First-principles data

[LDA] polar orthorhombic (Pca21) Hf0.5Zr0.5O2 with Ti on 6.25% of the cation sites, stress-free, one quasi-random Hf15Zr15Ti2O64 cell (remark: not checked against measurements): Hill bulk modulus, B_H = 223 GPa, polycrystalline shear modulus in the Hill approximation = 113 GPa
[r²SCAN] Zr-substituted Pca2₁ HfO2, 75% of cation sites, cell and ions relaxed to zero stress, single Zr24Hf8O64 SQS cell (remark: not checked against measurements): Hill bulk modulus, B_H = 210 GPa, polycrystalline shear modulus in the Hill approximation = 110 GPa